[HSE06] IrCr [P-6m2, no. 187], (11-20)-oriented surface, 12.0 Å thick film: theoretical bandgap energy = 0.00 eV